At the r2SCAN level, Pd8SnGe2 in C2/m, monoclinic shows a real part of the dielectric function at 633 nm of -5.5 and a dielectric loss factor ε″ at 633 nm wavelength of 16.
According to r2SCAN, Y3Ni2Sn7 in Cmmm has a real part of the dielectric function at 633 nm of -4.0 and a dielectric loss factor ε″ at 633 nm wavelength of 21.
According to r2SCAN, ScPd2Au8 in C2/m has a real part of the dielectric function at 633 nm of -5.3 and a dielectric loss factor ε″ at 633 nm wavelength of 20.
At the r2SCAN level, ScTaPt2 in Amm2, orthorhombic shows a real part of the dielectric function at 633 nm of 1.6 and a dielectric loss factor ε″ at 633 nm wavelength of 22.
At the r2SCAN level, Mg3In4Sn in C2/m shows a real part of the dielectric function at 633 nm of -26 and a dielectric loss factor ε″ at 633 nm wavelength of 14.
At the r2SCAN+rVV10 level, Ag3TeSe2 in C2/m, monoclinic shows a real part of the dielectric function at 633 nm of 3.7 and a dielectric loss factor ε″ at 633 nm wavelength of 8.3.
At the r2SCAN+rVV10 level, PtAsSe4 in C2/m, monoclinic shows a real part of the dielectric function at 633 nm of 12 and a dielectric loss factor ε″ at 633 nm wavelength of 14.
According to r2SCAN, Zr3NiRhAuZn3 in P-6, hexagonal has a real part of the dielectric function at 633 nm of 3.8 and a dielectric loss factor ε″ at 633 nm wavelength of 28.
According to r2SCAN, ordered In0.5Al0.5O in R-3m, rhombohedral has a real part of the dielectric function at 633 nm of 8.6 and a dielectric loss factor ε″ at 633 nm wavelength of 6.4.
According to r2SCAN, Mg2Rh2As in P4/mbm, tetragonal has a real part of the dielectric function at 633 nm of 3.8 and a dielectric loss factor ε″ at 633 nm wavelength of 18.
At the r2SCAN+rVV10 level, HgSbP in P3m1, trigonal shows a real part of the dielectric function at 633 nm of 7.1 and a dielectric loss factor ε″ at 633 nm wavelength of 32.
At the r2SCAN level, BaIrIn in C2/m, monoclinic shows a real part of the dielectric function at 633 nm of 1.7 and a dielectric loss factor ε″ at 633 nm wavelength of 11.
According to r2SCAN, Ti3CrRh2 in P4/mmm has a real part of the dielectric function at 633 nm of 1.8 and a dielectric loss factor ε″ at 633 nm wavelength of 21.
At the r2SCAN level, YIr3Si7 in R-3c, rhombohedral shows a real part of the dielectric function at 633 nm of 18 and a dielectric loss factor ε″ at 633 nm wavelength of 17.
At the r2SCAN level, Ca3YIn4 in P4/mmm, tetragonal shows a real part of the dielectric function at 633 nm of -4.9 and a dielectric loss factor ε″ at 633 nm wavelength of 21.
At the r2SCAN+rVV10 level, LaYSe2 in R3m, rhombohedral shows a real part of the dielectric function at 633 nm of -2.3 and a dielectric loss factor ε″ at 633 nm wavelength of 4.1.